## amorphous Ga2O3, O atom (bonded to 3 Ga at 1.87 to 1.92 Å), defect-free, quenched sample 4
LAK on r2SCAN geometries results
remark: such values missed their lab check; a learned potential made the glass
¹⁷O quadrupolar coupling constant C_Q: 4.78 MHz

## shandite-type Rh₃Pb₂Se₂, r2SCAN structure
HSE06 hybrid DFT results
ρ₀λ product along a (constant mean free path approximation): 28.8 ×10⁻¹⁶ Ω m²
(ρ₀λ)_c, constant mean free path: 34.2 ×10⁻¹⁶ Ω m²
ρλ product (constant mean free path, from the direction-averaged conductivity): 30.4 ×10⁻¹⁶ Ω m²

## amorphous InGaZnO4 (cooled at 270 K/ps), O atom (neighbours Zn at 2.00 Å (which has 4 O), In at 2.04 Å (5 O), Ga at 2.04 Å (5 O), In at 2.33 Å (5 O); 2.92 Å from the defect) at an O vacancy (charge 0; the missing O was bonded to 2 In and 2 Zn; nearest metals Zn at 1.7 Å, In at 1.9 Å, In at 2.1 Å, Zn at 2.6 Å and Zn at 3.2 Å), 1 eV broadening, energy scale calibrated to ZnO's measured peak
r2SCAN with a full core hole results
remark: not checked against measurements; a learned potential made the glass
oxygen K-edge photoabsorption cross section at peak 1 of 4: 0.60 Mb
X-ray absorption cross-section σ at the 2nd of 4 O K-edge peaks: 0.64 Mb
O K-edge XAS peak height (absolute cross section, 3rd of 4 peaks): 0.94 Mb
O K-edge absorption cross section at the 4th of 4 peaks: 0.42 Mb

## bare InP(110), reaction N (adatom) + P (top layer) → N (top layer) + P (adatom) (an adatom's exchange into the top layer), 1.47 nm² cell
HSE06-D3(BJ)//r2SCAN+rVV10 results
remark: not checked against measurements
energy of reaction: 0.45 eV